* clean ruthenium (0001) versus OH-terminated amorphous TiO₂ (4.1 OH/nm²), initial uptake of tricarbonyl(trimethylenemethane)ruthenium after the inhibitor 3-hexyne (100 Pa; a layer with a one-molecule gap in each cell wherever it stays), p_precursor = 10 Pa: transition-state theory on r2SCAN+rVV10 (no better than guessing on published processes) (remark: this method missed its lab check on sticking probabilities; first steps on ideal surfaces, not a film's selectivity; one patch of a glass that a learned potential made; this approach missed its lab check on selectivity; uptake on Ru(0001) is rough; uptake on TiO2 is rough) decadic logarithm of the uptake rate ratio r(Ru(0001))/r(TiO₂) at 150 °C -1.3, decadic logarithm of the uptake rate ratio r(Ru(0001))/r(TiO₂) at 250 °C -2.5